compound & case & functional & remark & ⁶⁷Zn quadrupole coupling constant (C_Q) [MHz] \\
\hline
amorphous InGaZnO_x (In/Ga/Zn molar ratio 5/1/6) & Zn atom (bonded to 4 O; to 5 O without the defect; 2.59 Å from the defect) at an O vacancy holding one H (charge +1; as H on metal; the missing O was bonded to 2 In and 2 Zn; nearest metals Zn at 2.2 Å, In at 2.2 Å, Zn at 2.6 Å, Zn at 2.6 Å and In at 2.7 Å) & HSE06 on r2SCAN geometries & such values missed their lab check; a learned potential made the glass & 34.5 \\
amorphous InGaZnO4 quenched at 270 K/ps & Zn atom (bonded to 4 O at 1.93 to 2.00 Å), non-defective cell, melt-quench realization 7 & LAK on r2SCAN geometries & such values missed their lab check; a learned potential made the glass & 12.3 \\